{"formula": "HfCpCl3 adsorbed on Si-terminated HfSi(210) (axes b < c < a)", "xc": "r2SCAN+rVV10//rev-vdW-DF2", "remark": "the same calculation in rev-vdW-DF2 missed its lab check", "adsorption energy (negative values indicate binding) [eV]": -2.48, "reaction energy to form it from solid hafnium and gaseous CH4, HCl and H2 [eV]": -1.68}
{"formula": "SiMe2(NMe2)2 adsorbed on α-cristobalite SiO2(101) with 4.9 F per nm²", "case": "coverage 0.61 per nm², intact", "xc": "HSE06-D3//r2SCAN+rVV10", "remark": "not checked against measurements", "E_ads (negative for stable adsorption) [eV]": -0.50}
{"formula": "AlI_ad on the IrAl(110) facet terminated by both Al and Ir and already bearing Cl adatoms at an areal density of 7.8 nm⁻²", "case": "1.02 nm² cell", "xc": "optB88-vdW//rev-vdW-DF2", "remark": "the same calculation in rev-vdW-DF2 missed its lab check on clean surfaces; the layer rearranges into a higher form than its reference, and a lower one may exist", "adsorption energy (negative values indicate binding) [eV]": -3.15, "ΔΔE_ads vs. clean surface (positive = weaker binding) [eV]": 0.18}
{"formula": "RhCl(PF3)2 adsorbed on the Rh(211) surface precovered with 11.2 × 10^14 B atoms/cm²", "case": "1.78 nm² cell", "xc": "RPBE//rev-vdW-DF2", "remark": "the same calculation in rev-vdW-DF2 missed its lab check on clean surfaces; the surface itself rearranges; a bond is so stretched that an adsorbate may be little more than its pieces; it may split as it lands", "adsorption energy (negative values indicate binding) [eV]": -2.19}
{"formula": "SiFI3 adsorbed on the (131) surface of C54-phase TiSi2 with mixed Si/Ti termination (lattice parameters a < b < c)", "xc": "rev-vdW-DF2", "remark": "this method missed its lab check; an adsorbate has partly split; close to its periodic image, so may depend on the cell's size; some starts fell apart, so it may be short-lived", "adsorption energy (negative values indicate binding) [eV]": -2.65, "E_form using HF, SiH4, HI and H2 gases as references [eV]": -5.81}
{"formula": "NO adsorbed on Ge(100)-(2×1), with one Cl on each dimer atom", "case": "coverage 0.78 per nm², intact", "xc": "RPBE-D3//r2SCAN+rVV10", "remark": "not checked against measurements; at best metastable, as a reacted form is lower in r2SCAN+rVV10", "E_ads (negative for stable adsorption) [eV]": 0.02}
{"formula": "AlH(CH3)2 adsorbed on an aluminum-terminated Al3Ti(110) slab precovered with 6.4 iodine atoms per nm²", "case": "1.4 nm² cell", "xc": "RPBE//rev-vdW-DF2", "remark": "the same calculation in rev-vdW-DF2 missed its lab check on clean surfaces; the surface itself rearranges; the layer rearranges into a lower form than its reference; an adsorbed state may be short-lived; the layer has a lower arrangement that the search missed", "adsorption energy (negative values indicate binding) [eV]": 0.05}
{"formula": "N2_ad on the Si-terminated (112) facet of tetragonal WSi2 in the presence of 14.5 preadsorbed silicon atoms per nm²", "case": "1.24 nm² cell", "xc": "r2SCAN+rVV10//rev-vdW-DF2", "remark": "the same calculation in rev-vdW-DF2 missed its lab check on clean surfaces; the surface itself rearranges; the layer rearranges into a lower form than its reference; an adsorbed state may be short-lived; the search may have missed a lower arrangement of the layer", "adsorption energy (negative values indicate binding) [eV]": -0.35, "ΔΔE_ads vs. clean surface (positive = weaker binding) [eV]": -0.22}
{"formula": "Mo((CH3)3CN)2(N(CH3)2)2 adsorbed on Mo(110) precovered with 4.6 CO per nm²", "case": "1.75 nm² cell", "xc": "rev-vdW-DF2", "remark": "this method missed its lab check on clean surfaces", "adsorption energy (negative values indicate binding) [eV]": -4.70, "ΔΔE_ads vs. clean surface (positive = weaker binding) [eV]": -0.02}
{"formula": "CH3 on Ru/Si-terminated RuSi(110) (CsCl type) with 14.4 Si/nm² precoverage", "case": "0.97 nm² cell", "xc": "RPBE//rev-vdW-DF2", "remark": "the same calculation in rev-vdW-DF2 missed its lab check on clean surfaces; the surface itself rearranges; the layer rearranges into a higher form than its reference, and a lower one may exist", "adsorption energy (negative values indicate binding) [eV]": -2.20, "ΔΔE_ads vs. clean surface (positive = weaker binding) [eV]": -0.86}
{"formula": "OH on GaN(0001) whose topmost Ga atoms carry H at 75% occupancy", "case": "coverage 0.95 per nm², intact", "xc": "HSE06-D3//r2SCAN+rVV10", "remark": "not checked against measurements; the program warned about an electronic state; a self-trapped state could be lower; the gap nearly closes, so it's sensitive to the cell and method; the slab has an unscreened polarization field; at best metastable, as a reacted form is lower in r2SCAN+rVV10; a bond of the surface opens", "E_ads (negative for stable adsorption) [eV]": -1.24}
{"formula": "SiH2I2 adsorbed on Co/Si-terminated CoSi(100) precovered with 13.7 Si per nm²", "case": "1.17 nm² cell", "xc": "r2SCAN+rVV10//rev-vdW-DF2", "remark": "the same calculation in rev-vdW-DF2 missed its lab check on clean surfaces; the slab's lower magnetic state isn't used", "adsorption energy (negative values indicate binding) [eV]": -0.61}
{"formula": "hydroxylated β-Ga2O3(010) (5.8 terminal + 5.8 bridging OH per nm²) with adsorbed GeH4", "case": "coverage 0.73 per nm², intact", "xc": "r2SCAN+rVV10", "remark": "not checked against measurements", "E_ads (negative for stable adsorption) [eV]": -0.35}
{"formula": "adsorbed MoO2Br2 on tetragonal MoSi2(112) (Si termination, 6.5 Br/nm² preadsorbed)", "case": "1.24 nm² cell", "xc": "rev-vdW-DF2", "remark": "this method missed its lab check on clean surfaces; the surface itself rearranges; it may split as it lands; the layer has a lower arrangement that the search missed", "adsorption energy (negative values indicate binding) [eV]": -1.93}
{"formula": "ZrCp2Cl2 adsorbed on Si-terminated ZrSi2(021) (axes c < a < b)", "xc": "RPBE//rev-vdW-DF2", "remark": "the same calculation in rev-vdW-DF2 missed its lab check", "adsorption energy (negative values indicate binding) [eV]": 0.76, "reaction energy to form it from solid zirconium and gaseous CH4, HCl and H2 [eV]": 9.03}
{"formula": "adsorbed Si(CH3)3(N(C(CH3)(NCH3))(CH3)) on the Ni(111) surface", "xc": "rev-vdW-DF2", "remark": "this method missed its lab check", "adsorption energy (negative values indicate binding) [eV]": -1.49, "E_form using CH4, NH3, SiH4 and H2 gases as references [eV]": 3.46}
{"formula": "RuCl2(CO)3 adsorbed on the Ru(0001) surface precovered with 13.2 × 10^14 Al atoms/cm²", "case": "1.59 nm² cell", "xc": "RPBE//rev-vdW-DF2", "remark": "the same calculation in rev-vdW-DF2 missed its lab check on clean surfaces; an adsorbed state may be short-lived; it may split as it lands; the search may have missed a lower arrangement of the layer", "adsorption energy (negative values indicate binding) [eV]": -2.13}
{"formula": "TiI4 adsorbed on Al-terminated γ-TiAl(110) precovered with 6.6 C2H5 per nm²", "case": "1.37 nm² cell", "xc": "rev-vdW-DF2", "remark": "this method missed its lab check on clean surfaces; the surface itself rearranges; the program warned about an electronic state; may include a further rebuilding of the surface", "adsorption energy (negative values indicate binding) [eV]": -0.65}
{"formula": "atomic I adsorbed on Si-terminated NbSi2(10-12) precovered with 9.1 Cl per nm²", "case": "1.53 nm² cell", "xc": "rev-vdW-DF2", "remark": "this method missed its lab check on clean surfaces; the surface itself rearranges; the layer rearranges into a higher form than its reference, and a lower one may exist; the layer has a lower arrangement that the search missed; the search may have missed a lower arrangement of the layer; may include a further rebuilding of the surface", "adsorption energy (negative values indicate binding) [eV]": -1.74, "ΔΔE_ads vs. clean surface (positive = weaker binding) [eV]": 1.07}
{"formula": "InMe3 adsorbed on GaAs(100)-(2×2), ending in As dimers with one H each", "case": "coverage 0.78 per nm², intact", "xc": "HSE06-D3//r2SCAN+rVV10", "remark": "not checked against measurements; at best metastable, as a reacted form is lower in r2SCAN+rVV10", "E_ads (negative for stable adsorption) [eV]": -1.06}
{"formula": "CH2CHCHCO on Al/Ru-terminated RuAl(110)", "xc": "RPBE//rev-vdW-DF2", "remark": "the same calculation in rev-vdW-DF2 missed its lab check", "adsorption energy (negative values indicate binding) [eV]": -1.33, "E_form (ref. CH4(g), H2O(g), H2(g)) [eV]": 5.39}
{"formula": "SiH4 adsorbed on a silicon-terminated TaSi2(10-12) slab precovered with 6.5 iodine atoms per nm²", "case": "1.53 nm² cell", "xc": "RPBE//rev-vdW-DF2", "remark": "the same calculation in rev-vdW-DF2 missed its lab check on clean surfaces; the surface itself rearranges; an adsorbed state may be short-lived; the search may have missed a lower arrangement of the layer", "adsorption energy (negative values indicate binding) [eV]": 0.05}
{"formula": "C2H6 surface species on a Ni2Al3(10-11) slab with aluminum termination", "xc": "RPBE//rev-vdW-DF2", "remark": "the same calculation in rev-vdW-DF2 missed its lab check", "adsorption energy (negative values indicate binding) [eV]": 0.09, "reaction energy of formation from gaseous CH4 and gaseous H2 [eV]": 0.91}
{"formula": "W(NtBu)2(NMe2)2 adsorbed on fluorinated bixbyite Y2O3(111), with 3.1 bridging F per nm²", "case": "coverage 0.52 per nm², intact", "xc": "HSE06-D3//r2SCAN+rVV10", "remark": "not checked against measurements", "E_ads (negative for stable adsorption) [eV]": -2.40}
{"formula": "SiH3CH3/CO-covered δ-Ni2Si(100) (b < a < c, Ni-terminated, 5.7 CO/nm²)", "case": "1.05 nm² cell", "xc": "RPBE//rev-vdW-DF2", "remark": "the same calculation in rev-vdW-DF2 missed its lab check on clean surfaces; the layer rearranges into a higher form than its reference, and a lower one may exist", "adsorption energy (negative values indicate binding) [eV]": -0.47}
{"formula": "Al(CH3CH(CH2)CH3)2(CH2CHCH2) on Al-terminated NiAl(100)", "xc": "RPBE//rev-vdW-DF2", "remark": "the same calculation in rev-vdW-DF2 missed its lab check", "adsorption energy (negative values indicate binding) [eV]": -1.13, "formation energy referenced to solid Al and gas-phase CH4 and H2 [eV]": 9.01}
{"formula": "tricarbonyl(1,3-cyclohexadiene)ruthenium adsorbed on bare Cu(111)", "case": "coverage 1.14 per nm², intact", "xc": "rev-vdW-DF2", "remark": "the same calculation in r2SCAN+rVV10 missed its lab check; partly dissociated, with a bond stretched by over 18%; at best metastable, as a reacted form is lower in r2SCAN+rVV10", "E_ads (negative for stable adsorption) [eV]": -1.04}
{"formula": "WF6 over fluorinated m-ZrO2(001) (7.5 F_br per nm²)", "case": "coverage 0.93 per nm², intact", "xc": "r2SCAN+rVV10", "remark": "not checked against measurements", "E_ads (negative for stable adsorption) [eV]": -1.43}
{"formula": "Zr(NEtMe)4 adsorbed on bare Al(111)", "case": "coverage 0.69 per nm², intact", "xc": "rev-vdW-DF2", "remark": "the same calculation in r2SCAN+rVV10 missed its lab check", "E_ads (negative for stable adsorption) [eV]": -1.67}
{"formula": "CH4 adsorbed on fluorinated α-Al2O3(1-102) with 8.2 terminal F and 8.2 bridging F per nm²", "case": "coverage 0.82 per nm², intact", "xc": "RPBE-D3//r2SCAN+rVV10", "remark": "not checked against measurements; the surface is metastable, as it has a lower form", "E_ads (negative for stable adsorption) [eV]": -0.13}
{"formula": "Mo(CO)6/Si0.5Ge0.5(100) with OH bonded to the dimer Si and H bonded to the dimer Ge, alternating from side to side along the row", "case": "coverage 0.82 per nm², intact", "xc": "ωB97M-V//r2SCAN+rVV10", "remark": "not checked against measurements; one random arrangement of the alloy", "E_ads (negative for stable adsorption) [eV]": -0.68}
{"formula": "Al(Me-amd)(C2H5)2 adsorbed on Al/Cu-terminated η2-CuAl(001) (axes b < c < a)", "case": "Me-amd: N,N'-dimethylacetamidinate", "xc": "r2SCAN+rVV10//rev-vdW-DF2", "remark": "the same calculation in rev-vdW-DF2 missed its lab check", "adsorption energy (negative values indicate binding) [eV]": -1.97, "reaction energy to form it from solid aluminum and gaseous CH4, NH3 and H2 [eV]": 5.04}